formula & space group & system & functional & remark & result \\
\hline
stibnite Sb$_{2}$S$_{3}$ & - & +4.5% biaxial strain parallel to (001), zero out-of-plane strain & r2SCAN+D3(BJ) & - & strain energy 22.31 meV/atom; mean in-plane normal stress in the tension-positive convention 2.875 GPa \\
Al2Sn2Se3S & Fmm2 & -4.5% uniaxial strain along [010] & PET-OMat-S (machine-learned potential) & - & strain energy 5.914 meV/atom; uniaxial stress (+ tensile, − compressive) -1.694 GPa \\
B$_{4}$N$_{2}$PAs & P3m1, trigonal & under +2.25% shear between [11$\bar{2}$0] and [0001] & GFN1-xTB (tight binding) & - & strain energy 1.956 meV/atom; τ 2.968 GPa \\
BaCaBi2O4I2 & Amm2 & +3% biaxial strain in the (001) plane & GGA-PBEsol & - & strain energy 13.33 meV/atom; mean in-plane normal stress in the tension-positive convention 3.040 GPa \\
ordered Sc$_{0.2}$Ga$_{0.4}$Al$_{0.4}$N & R3m, rhombohedral & -1% biaxial strain parallel to (0001) & PET-OMat-S (machine-learned potential) & - & strain energy 2.943 meV/atom; mean in-plane normal stress in the tension-positive convention -3.999 GPa \\
MgTe & F-43m & +2% uniaxial strain along [001], other dimensions held & LAK & - & strain energy 2.120 meV/atom; uniaxial stress (+ tensile, − compressive) 0.979 GPa \\
Al$_{2}$SiTe & I$\bar{4}$2d, tetragonal & under +0.75% shear between [001] and [100] & rSCAN & - & strain energy 0.195 meV/atom; τ 0.314 GPa \\
GeSiC2 & P-6m2 & +0.5% uniaxial strain along [11-20] & r2SCAN+D3(BJ) & - & strain energy 0.483 meV/atom; uniaxial stress (+ tensile, − compressive) 2.178 GPa \\
ordered BeSn$_{0.5}$Ge$_{0.5}$P$_{2}$ & I$\bar{4}$, tetragonal & -1.5% biaxial strain parallel to (001), zero out-of-plane strain & GGA-PBEsol & - & strain energy 5.200 meV/atom; mean in-plane normal stress in the tension-positive convention -3.119 GPa \\
theta-Al$_{2}$O$_{3}$ & - & -1% [010] uniaxial strain & rigid-ion Morse (force field) & - & strain energy 0.877 meV/atom; uniaxial stress (+ tensile, − compressive) -3.202 GPa \\
BaZrO3 & I4/mcm & -3% biaxial strain in the (001) plane & rigid-ion Morse (force field) & doubtful & strain energy 39.13 meV/atom; mean in-plane normal stress in the tension-positive convention -14.25 GPa \\
BaS2 & I4/mcm & +1.5% biaxial strain in the (001) plane, other dimensions held & GGA-PBEsol & - & strain energy 3.918 meV/atom; mean in-plane normal stress in the tension-positive convention 1.603 GPa \\
SnZnCu$_{2}$SeTe$_{3}$ & Cm, monoclinic & +3% biaxial strain parallel to (001), zero out-of-plane strain & HSEsol & - & strain energy 17.35 meV/atom; mean in-plane normal stress in the tension-positive convention 3.262 GPa \\
Bi$_{4}$MgO$_{8}$ & P$\bar{1}$, triclinic & +1% biaxial strain parallel to (001) & r2SCAN+D3(BJ)-ATM & - & strain energy 1.608 meV/atom; mean in-plane normal stress in the tension-positive convention 1.687 GPa \\
GaAl3N4 & C2/m & -1% biaxial strain in the (001) plane & r²SCAN & - & strain energy 3.273 meV/atom; mean in-plane normal stress in the tension-positive convention -6.022 GPa \\
normal spinel Al$_{2}$MgO$_{4}$ & - & +1.2% [111] uniaxial strain & MACE-MPA-0 (machine-learned potential) & - & strain energy 1.453 meV/atom; uniaxial stress (+ tensile, − compressive) 3.997 GPa \\
Cu$_{2}$SrSiS$_{3}$Se & P1, triclinic & +1.6% biaxial strain parallel to (001) & PET-OMat-S (machine-learned potential) & - & strain energy 3.948 meV/atom; mean in-plane normal stress in the tension-positive convention 1.775 GPa \\
trigonal Cr2MoVN4 & No. 156 & +2.4% biaxial strain parallel to (0001) & MACE-MPA-0 (machine-learned potential) & - & strain energy 15.97 meV/atom; mean in-plane normal stress in the tension-positive convention 11.34 GPa \\
InZnAsSe & R3m, rhombohedral & -1% biaxial strain parallel to (0001) & MACE-MPA-0 (machine-learned potential) & - & strain energy 1.830 meV/atom; mean in-plane normal stress in the tension-positive convention -1.105 GPa \\
InS & Pnnm, orthorhombic & +0.8% biaxial strain parallel to (001) & PET-MAD-S 1.6+D3(BJ) (machine-learned potential) & - & strain energy 0.954 meV/atom; mean in-plane normal stress in the tension-positive convention 0.784 GPa \\
InTlNa$_{2}$Br$_{4}$ & P2/m, monoclinic & +1.5% [100] uniaxial strain & MACE-MPA-0 (machine-learned potential) & - & strain energy 0.334 meV/atom; uniaxial stress (+ tensile, − compressive) 0.218 GPa \\
AgKF$_{2}$ & P6$_{3}$/mmc, hexagonal & +3% biaxial strain parallel to (11$\bar{2}$0) & r2SCAN+D3(BJ) & - & strain energy 5.233 meV/atom; mean in-plane normal stress in the tension-positive convention 1.814 GPa \\
VCoSi & F-43m & +0.8% biaxial strain in the (001) plane & MS2 & - & strain energy 1.881 meV/atom; mean in-plane normal stress in the tension-positive convention 2.857 GPa \\
Ga$_{2}$O$_{3}$ & R3m, rhombohedral & -0.5% biaxial strain parallel to (0001) & GGA-PBEsol & - & strain energy 0.861 meV/atom; mean in-plane normal stress in the tension-positive convention -2.453 GPa \\